First-principles data

| formula | symmetry | theory | ⟨ε$_2$^inter⟩ (800–2500 nm) |
|---|---|---|---|
| SrRh6GeAs3 | P-6m2 | r²SCAN | 29 |